Simulation summary

When Ni3Co2Si10 [Immm, No. 71] (-3% strain applied along the [100] axis) is calculated with DFT-LDA (remark: doubtful: the average over energy may be far from the value at the Fermi level itself, and can even change the other way), the density of states within about 0.4 eV of the Fermi level is 0.172 states/eV per atom. We ran vdW-DF-cx on NbTaCN [P-6, No. 174] and found that its density of states within about 0.4 eV of the Fermi level is 0.411 states/eV per atom. We ran r2SCAN+SOC on W3TaGeSi7 [Cm, No. 8] (+4.5% strain applied along the [010] axis) (remark: doubtful: the average over energy may be far from the value at the Fermi level itself, and can even change the other way) and found that its density of states within about 0.4 eV of the Fermi level is 0.188 states/eV per atom. When PdPt2Se3 [Cmc21] is calculated with GGA-PBE, the density of states within about 0.4 eV of the Fermi level is 0.564 states/eV per atom. When RuCo2PtSi8 [Pmmm] is calculated with GGA-PBE, the density of states within about 0.4 eV of the Fermi level is 0.335 states/eV per atom. We ran DFT-LDA on Cs4PF [Pmn21, No. 31] ((001)-plane biaxial strain: +4.5%, cell clamped out of plane) and found that its density of states within about 0.4 eV of the Fermi level is 0.369 states/eV per atom. We ran GGA-PBE on TiWO4 [Pmn21, No. 31] (sheared by +2.4% between the [010] and [001] axes) (remark: doubtful: the average over energy may be far from the value at the Fermi level itself, and can even change the other way) and found that its density of states within about 0.4 eV of the Fermi level is 0.420 states/eV per atom. We ran r²SCAN on Zr6C5 [C2/m] and found that its density of states within about 0.4 eV of the Fermi level is 0.250 states/eV per atom. We ran WC on NiPdSi2 [P21/m, No. 11] and found that its density of states within about 0.4 eV of the Fermi level is 0.289 states/eV per atom. When ZrWTa4C6 [P3m1, No. 156] is calculated with GGA-PBE, the density of states within about 0.4 eV of the Fermi level is 0.322 states/eV per atom. We ran PBE+D3(BJ) on TaW2MoS8 [Pmm2] and found that its density of states within about 0.4 eV of the Fermi level is 0.219 states/eV per atom. We ran LAK on Ga2Ni9Nb [P4/mmm, No. 123] (under biaxial strain of -2% in the (001) plane) (remark: doubtful: the average over energy may be far from the value at the Fermi level itself, and can even change the other way) and found that its density of states within about 0.4 eV of the Fermi level is 0.513 states/eV per atom. When TaHfC2 [Cm, No. 8] ((001)-plane biaxial strain: -3%, cell clamped out of plane) is calculated with GGA-PBE, the density of states within about 0.4 eV of the Fermi level is 0.249 states/eV per atom, the energy relative to the unstrained cell is 52.07 meV/atom and the mean in-plane stress, positive in tension is -25.29 GPa. When InGaTe2 [P4/ncc] is calculated with rev-vdW-DF2, the density of states within about 0.4 eV of the Fermi level is 0.123 states/eV per atom and the energy relative to the P3m1 structure is -2.99 meV/atom. When Co8WNb2Ta [R3m, No. 160] (ferromagnetic) is calculated with LAK, the density of states within about 0.4 eV of the Fermi level is 0.876 states/eV per atom, the spin polarisation near the Fermi level is -20.80 % and the largest spin moment on one atom is 1.856 μB. When Fe4RuPd [Cmme, No. 67] is calculated with DFT-LDA, the density of states within about 0.4 eV of the Fermi level is 1.029 states/eV per atom, the spin polarisation near the Fermi level is -15.95 % and the largest spin moment on one atom is 2.753 μB. We ran GGA-PBEsol on FeSi2 [Fmmm] and found that its density of states within about 0.4 eV of the Fermi level is 0.476 states/eV per atom and its largest spin moment on one atom is 0.976 μB. When Sn2CuAu [R3, No. 146] (under biaxial strain of -1% in the (0001) plane) is calculated with GGA-PBE, the density of states within about 0.4 eV of the Fermi level is 0.364 states/eV per atom, the energy relative to the unstrained cell is 2.103 meV/atom and the mean in-plane stress, positive in tension is -1.437 GPa. We ran rev-vdW-DF2 on RuCo3NiSi10 [Cm] (at 12 GPa) and found that its density of states within about 0.4 eV of the Fermi level is 0.322 states/eV per atom. We ran GGA-PBE on Si3C2Ge [Cmc21, No. 36] and found that its density of states within about 0.4 eV of the Fermi level is 0.203 states/eV per atom. We ran DFT-LDA on Ni3Ru2Ta2Si8 [R3m, No. 160] and found that its density of states within about 0.4 eV of the Fermi level is 0.465 states/eV per atom. When Ga3P2Sb [P2/m, No. 10] is calculated with r²SCAN, the density of states within about 0.4 eV of the Fermi level is 0.438 states/eV per atom. We ran r²SCAN on Al6Zr10O [P-31m, No. 162] (under biaxial strain of -1.2% in the (11-20) plane) and found that its density of states within about 0.4 eV of the Fermi level is 0.782 states/eV per atom. We ran r2SCAN+rVV10 on MoWP2I2 [Pmc21, No. 26] (external pressure of 2 GPa) and found that its density of states within about 0.4 eV of the Fermi level is 0.546 states/eV per atom.